{"formula": "Me-amd* + CH3OH* → HMe-amd* + CH3O* on the Ru(0001) surface", "case": "HMe-amd: N,N'-dimethylacetamidine, Me-amd: N,N'-dimethylacetamidinate", "xc": "harmonic transition-state theory on optB88-vdW//rev-vdW-DF2", "remark": "the same calculation in rev-vdW-DF2 missed its lab check on barriers", "log10 of the forward rate constant in site⁻¹ s⁻¹ at 200 °C and unit coverages": 10.9, "log10 of the forward rate constant in site⁻¹ s⁻¹ at 300 °C and unit coverages": 10.9, "log10 of the forward rate constant in site⁻¹ s⁻¹ at 400 °C and unit coverages": 10.9, "log10 of the reverse rate constant in s⁻¹ at 300 °C, per site at unit coverages": 10.4}
{"formula": "reaction H2* + F* → HF* + H* on Mo(110) precovered with 8.0 O per nm²", "case": "1.12 nm² surface supercell", "xc": "harmonic transition-state theory on r2SCAN+rVV10//rev-vdW-DF2", "remark": "the same calculation in rev-vdW-DF2 missed its lab check on clean surfaces' barriers", "log10 of the forward rate constant in site⁻¹ s⁻¹ at 200 °C and unit coverages": 1.4, "log10 of the forward rate constant in site⁻¹ s⁻¹ at 300 °C and unit coverages": 2.9, "log10 of the forward rate constant in site⁻¹ s⁻¹ at 400 °C and unit coverages": 4.0, "log10 of the reverse rate constant in s⁻¹ at 300 °C, per site at unit coverages": 9.2}